crystal & system & theory & remark & result \\
\hline
reaction Ru(acac)2(CO)2* → Ru(acac)2(CO)* + CO* on Ru(0001) & acac: acetylacetonate & RPBE//rev-vdW-DF2 & - & saddle-point energy with respect to the gaseous reactant 0.56 eV \\
the reaction MoO2Cl2* → MoO2Cl* + Cl* on Si-terminated tetragonal MoSi2(112) precovered with 12.1 O per nm² & 1.24 nm² cell & rev-vdW-DF2 & this method missed its lab check on clean surfaces' barriers; the layer has a lower arrangement that the search missed; the saddle has no imaginary mode on a rigid slab; the surface itself rearranges; the layer rearranges into a higher form than its reference, and a lower one may exist; may include a further rebuilding of the surface; DFT didn't follow the whole path & saddle-point energy with respect to the gaseous reactant 1.15 eV \\
dissociation of adsorbed HBr into Br* and H* on Mo(110) at a Br precoverage of 6.2 nm⁻² & 1.12 nm² cell & rev-vdW-DF2 & this method missed its lab check on clean surfaces' barriers; any barrier to entering the layer is left out; the saddle is mainly another motion than the bond's breaking & saddle-point energy with respect to the gaseous reactant -0.39 eV \\
elementary step SiHI3* + * → SiHI2* + I* on C54-TiSi2(111) with Si termination & - & RPBE//rev-vdW-DF2 & - & saddle-point energy with respect to the gaseous reactant 0.73 eV \\
N2H4* decomposition to NH2NH* and H* on the (111) face of rhodium carrying 1.3 acetylacetonate groups per square nanometer & 1.57 nm² cell, acac: acetylacetonate & r2SCAN+rVV10//rev-vdW-DF2 & the same calculation in rev-vdW-DF2 missed its lab check on clean surfaces' barriers; any barrier to entering the layer is left out; the slab's lower magnetic state isn't used & saddle-point energy with respect to the gaseous reactant -0.99 eV \\
reaction Co(iPr-amd)2* → Co(iPr-amd)* + iPr-amd* on Co/Si-terminated CoSi(100) & iPr-amd: N,N'-diisopropylacetamidinate & RPBE//rev-vdW-DF2 & may be bound too weakly, as this method favours another spin; the barrier may be far too high, as the path may not begin at the reactant's lowest pose; only an estimate, as no saddle converged & saddle-point energy with respect to the gaseous reactant 1.00 eV \\
reaction Ti(N(CH3)2)3(Cp)* → Ti(cyclo[CCHCHCHCH])(N(CH3)2)3* + H* on Al-terminated γ-TiAl(110) & - & RPBE//rev-vdW-DF2 & may include the slab's own magnetism & saddle-point energy with respect to the gaseous reactant 2.25 eV \\
the reaction BH2OC(CH3)(CHC(CH3)(O))* → acac* + BH2* on Ir(211) & acac: acetylacetonate & rev-vdW-DF2 & this method missed its lab check; the barrier may be far too high, as the path may not begin at the reactant's lowest pose; the saddle is mainly another motion than the bond's breaking; further bonds break past the saddle & saddle-point energy with respect to the gaseous reactant -1.89 eV \\
reaction HI* → H* + I* on Al/Ni-terminated NiAl(110) precovered with 10.7 O per nm² & 0.94 nm² cell & r2SCAN+rVV10//rev-vdW-DF2 & the same calculation in rev-vdW-DF2 missed its lab check on clean surfaces' barriers; the surface itself rearranges; any barrier to entering the layer is left out; the saddle is mainly another motion than the bond's breaking & saddle-point energy with respect to the gaseous reactant -0.34 eV \\
reaction Ni(iPr-amd)2* → Ni(iPr-amd)* + iPr-amd* on Ni/Si-terminated NiSi(111) precovered with 2.6 H per nm² & 1.54 nm² cell, iPr-amd: N,N'-diisopropylacetamidinate & r2SCAN+rVV10//rev-vdW-DF2 & the same calculation in rev-vdW-DF2 missed its lab check on clean surfaces' barriers; the layer rearranges into a higher form than its reference, and a lower one may exist & saddle-point energy with respect to the gaseous reactant -3.67 eV; transition-state destabilisation relative to the clean surface, both energies referenced to the gas (positive = less stable) -0.75 eV \\
reaction Cu(iPr-amd)* → Cu(CH3CH(CH2)NC(CH3)NCH(CH3)CH3)* + H* on Al-terminated θ-CuAl2(001) precovered with 21.9 Cu per nm² & 1.83 nm² cell, iPr-amd: N,N'-diisopropylacetamidinate & r2SCAN+rVV10//rev-vdW-DF2 & the same calculation in rev-vdW-DF2 missed its lab check on clean surfaces' barriers; the surface itself rearranges; counts from the reactant's rearranged layer; the top may be too high, as its layer is in a higher form than the reactant's; the layer is metastable & saddle-point energy with respect to the gaseous reactant -4.14 eV \\